DFT results

We ran r²SCAN+rVV10 on C10H12N2OS2 in P-1 and found that its electron effective mass along an axis tilted 23 degrees from [101] is 4.1 m_0, its electron effective mass along an axis tilted 23 degrees from [1−10] is 6.5 m_0 and its electron effective mass along an axis tilted 6 degrees from [11−1] is 15 m_0. We ran r²SCAN shifted to the HSE06 gap on tetragonal NpPu4O10 in I4/m, No. 87 and found that its theoretical E_onset − Eg is 0.06 eV, its direct absorption onset at α = 10 μm⁻¹ is 2.40 eV, its linear absorption coefficient (direct transitions, 589 nm) is 0.00 per μm and its limiting efficiency of a 0.5-micrometre-thick solar cell based on the direct absorption spectrum is 15.6 %. We ran r2SCAN meta-GGA on monoclinic FeCo4 in C2/m, No. 12 and found that its volume-specific absorption cross-section σ_abs/V of a small sphere in H₂O (400–700 nm) is 15 μm²/μm³ and its volume-specific absorption cross-section σ_abs/V of a small sphere in H₂O (700–1350 nm) is 4.9 μm²/μm³. When rhombohedral K6NpO6 in R-3, No. 148 is calculated with r2SCAN meta-GGA, the atomic volume is 18.8 A^3/atom.